DFT results

## N substituting for S beside an empty S site in the other S sublayer of an unsupported 2H-WS$_{2}$ monolayer
rev-vdW-DF2 results
remark: such values missed their lab check
transition level ε(0/+1) measured from the VBM: 0.58 eV
transition level ε(0/+1) measured down from the CBM: 1.29 eV
vacuum-referenced (+1/0) charge transition level: -5.35 eV
transition level ε(-1/0) measured from the VBM: 1.30 eV
transition level ε(-1/0) measured down from the CBM: 0.56 eV
vacuum-referenced (0/-1) charge transition level: -4.63 eV

## BN (space group F-43m), interstitial W
G0W0@r2SCAN + r2SCAN relaxation energies results
remark: a lower state may be missing; not converged with the cell's size; spin-orbit coupling matters here, and is left out; less sure for a partly filled d or f shell; an unsure finite-size correction; the host's gap may be too narrow; not checked against measurements
transition level ε(+2/+3) measured from the VBM: 1.81 eV
transition level ε(+1/+2) measured from the VBM: 2.28 eV